NbMoSe4, two-dimensional (2D) nanosheet
functional: GFN1-xTB (tight binding)
average DOS within approximately ±0.4 eV of the Fermi level: 0.711 states/eV per atom

InGa2Al2Sb5 (R3m), (11-20) surface, 4.4 Å film
functional: DFT-PBEsol
ionisation energy: 5.0 eV

Fe2CoPt (Immm)
functional: DFT (LDA)
calculated bandgap energy: 0.0 eV

tetragonal Au2HgSiTe4 (I-42m, tetragonal)
functional: DFT-PBEsol
remark: doubtful: it includes the strain energy of another functional's geometry
formation enthalpy: 0.0 eV atom⁻¹

tetragonal Co2HfSi2(100) surface (I4/mmm, tetragonal), d_slab = 7.4 Å
functional: DFT-PBEsol
average DOS within approximately ±0.2 eV of the Fermi level: 0.953 states/eV per atom

monoclinic Nb2W2SSe7 (Pm, monoclinic), As_Se (site 7 of 7), 1 of 14 replaced
functional: optB88-vdW
average DOS within approximately ±0.4 eV of the Fermi level: 0.435 states/eV per atom

PtAu (P-6m2), Hg substituting for Au, 1 in 18
functional: optB86b-vdW
remark: doubtful: it includes the strain energy of another functional's geometry
energy of substitution: 0.0 eV

rhombohedral IrCo2Ni2Al5 (R3m, rhombohedral)
functional: DFT-PBE
average DOS within approximately ±0.4 eV of the Fermi level: 0.502 states/eV per atom
spin polarization around the Fermi energy: -9.40 %
maximum site-projected spin moment: 0.642 Bohr magnetons